DFT results

Calculations on the (100) surface of La2W2O9 (P-1) (ending in O over La) with r2SCAN meta-GGA yield an outward shift δz of outer O atoms with respect to mid-slab of -0.03 angstrom.
Calculations on Ti vacancy in Ti2Ir2BiAs (Pm) (site 1b at 0.61 0.5 0.88, in the growth that favours it most) with r2SCAN with HSE06 band edges (remark: further charges may be stable) yield an E_f(q = +1, E_F = E_VBM) of 2.40 eV, an E_f(q = 0, E_F = E_VBM) of 2.68 eV, an E_f(q = -1, E_F = E_VBM) of 2.98 eV, an E_f(q = -3, E_F = E_VBM) of 3.77 eV and an E_f(q = -4, E_F = E_VBM) of 4.34 eV.
With PBE0, we obtain for Si on La's site next to Si on La's site in hexagonal La2O3 (P-3m1) (remark: the host may rearrange around Si_La–Si_La(-2)) an E(0/2−) - E_VBM of 4.95 eV.
Calculations on a self-trapped hole in B-Nb2O5 (C2/c) with r2SCAN meta-GGA yield a trapping energy E_trap of 0.43 eV, a level position above the VBM of 1.44 eV, a structural distortion energy ΔE_dist of 1.01 eV and a hopping activation energy E_a of 0.21 eV.
Calculations on a N dopant on a S site in 10H-zinc monosulfide (P6_3mc, #186) (2b position, (x, y, z) = (1/3, 2/3, 0.88), growth chemical potentials giving the defect its lowest E_form) with r2SCAN with HSE06 band edges (remark: further charges may be stable) yield a formation energy (E_F = E_g/2) of 1.52 eV.
With r2SCAN meta-GGA, we obtain for a disordered solid solution of RhIn0.75Mn0.25 (Pm-3m, #221) a heat of formation of -0.53 eV per atom.
With r2SCAN meta-GGA, we obtain for the (11-20) surface of Sr2Zn2Sb2O (P63/mmc) (ending in Sr2Zn2Sb2O over Sr2Zn2Sb2O, from the bulk band edges) an EA of 2.82 eV.
With HSE06 hybrid DFT, we obtain for the (001) face of NaMo6Cl13 (P-1, #2) (Cl termination above Cl and Cl, from the bulk band edges) an IP of 6.61 eV.
With r2SCAN with HSE06 band edges, we obtain for a B vacancy defect in ZnTi(BO3)2 (P2_1/c, #14) an E(0/−) - E_VBM of 1.98 eV, an E_CBM - E(0/−) of 2.40 eV, an E(−/3−) - E_VBM of 2.09 eV and an E_CBM - E(−/3−) of 2.29 eV.
Calculations on the (100) surface of MgTiIrAl (F-43m) (ending in half a plane of TiAl over MgIr, from the bulk band edges) with r2SCAN meta-GGA yield an IP of 3.54 eV.
Calculations on mercury(II) iodide nitrate (Pnma, #62) with r2SCAN+rVV10 yield an exfoliation energy per unit area of 12.7 meV/Å^2, an E_exfoliation of 40 meV/atom and a depth of the monolayer valence band maximum below the vacuum level of 6.85 eV.
With r2SCAN with HSE06 band edges, we obtain for Pr on K's site in KSnO(PO4) (Pna21) (site 4a at 0.13 0.78 0.26) (remark: further charges may be stable) a ZPL for capture of a valence-band hole (initial charge state 0) of 3.46 eV, a relaxation energy for hole capture in charge state 0 of 1.57 eV, a ⟨ħω⟩ (h⁺ capture, initial q = 0) of 58 meV, a classical barrier height E_b for nonradiative h⁺ capture at q = 0 of 0.57 eV, an E_em (radiative h⁺ capture, initial charge 0) of 1.89 eV and a full width at half maximum of the emission band at room temperature for hole capture at charge 0 of 0.79 eV.
With r2SCAN+rVV10, we obtain for the (010) face of CsCuUSe3 (Cmcm, #63) (Cs termination above 2 Se) a specific surface energy of 0.41 J/m2.
Calculations on the (10-10) face of Sc9Ga3O2 (P-3m1, #164) (a half-occupied layer of Sc termination above ScGaO, 2 Sc and ScGa) with r2SCAN meta-GGA yield an electron work function of 3.41 eV.
Calculations on a Pt dopant on a Si site in beta-trisilicon tetranitride (P6_3/m, #176) with r2SCAN with HSE06 band edges yield an E(−/2−) - E_VBM of 3.40 eV, an E_CBM - E(−/2−) of 2.37 eV, an E(2−/3−) - E_VBM of 3.61 eV, an E_CBM - E(2−/3−) of 2.16 eV, an E(3−/4−) - E_VBM of 4.37 eV and an E_CBM - E(3−/4−) of 1.40 eV.
Calculations on a Zr vacancy defect in barium zirconium borate (R-3, #148) with r2SCAN with HSE06 band edges yield a zero-phonon energy for electron capture at a centre of charge -3 of 3.38 eV, an E_rel (e⁻ capture at q = -3) of 1.64 eV, an average phonon energy ⟨ħω⟩ for electron trapping at a defect of charge -3 of 83 meV, a classical ΔE_b for nonradiative electron capture at charge -3 of 0.47 eV, a PL band maximum ħω_max for radiative capture of a CBM electron in charge state -3 of 1.75 eV and a luminescence band width at room temperature for capture of an electron by the defect with charge -3 of 0.90 eV.
Calculations on O vacancy in Bi3Ga5O12 (Ia-3d) with r2SCAN with HSE06 band edges (remark: further charges may be stable) yield a ZPL for capture of a valence-band hole (initial charge state +1) of 2.29 eV, a relaxation energy for hole capture in charge state +1 of 1.45 eV, a ⟨ħω⟩ (h⁺ capture, initial q = +1) of 34 meV, a lower limit on the Huang–Rhys factor for hole capture by a center of charge +1 of 42.7, a classical barrier height E_b for nonradiative h⁺ capture at q = +1 of 0.12 eV and an E_em (radiative h⁺ capture, initial charge +1) of 0.83 eV.
With r2SCAN meta-GGA, we obtain for the (111) face of Ru2AlSn (Fm-3m, #225) (Ru termination above Al and, on the other side, Sn termination above Ru) an average surface energy of 2.44 J/m2 and an average tensile surface stress (τ_11 + τ_22)/2 of 3.8 N/m.
Calculations on Al vacancy in AgZn2AlSe4 (I-42m) with r2SCAN with HSE06 band edges (remark: further charges may be stable) yield an unpaired electron number in the q = +1 state of 0.00, an unpaired electron number in the q = 0 state of 1, an unpaired electron number in the q = -1 state of 2, an unpaired electron number in the q = -2 state of 1 and an unpaired electron number in the q = -3 state of 0.00.
With r2SCAN meta-GGA, we obtain for the (100) surface of AgAlGeO4 (I-4) (ending in half a plane of O over O) a position of filled surface states above the valence band edge of 0.66 eV and an average surface stress (f_xx + f_yy)/2 (positive in tension) of -0.3 N/m.
Calculations on the (0001) surface of Mg3Ta6O11 (P-3m1) (ending in Mg over 3 O, from the bulk band edges) with HSE06 hybrid DFT yield an IP of 3.74 eV.
With r2SCAN meta-GGA, we obtain for Au in dilute solid solution in palladium (remark: it replaces Pd) a solution energy E_sol (elemental solute reference) of -0.15 eV, an enthalpy of solution at saturation of 0.07 eV and a relaxation volume ΔV_rel of 2.4 Å³ per solute atom.
With r2SCAN meta-GGA, we obtain for the (131) face of Sc3SiSe2 (C2/c, #15) (Sc3SiSe2 termination above Sc3SiSe2) an electron work function of 3.49 eV.
Calculations on the (010) surface of BaSc4Si5O17 (P21/m) (ending in half a plane of O over ScO, from the bulk band edges) with r2SCAN meta-GGA yield an EA of 2.93 eV.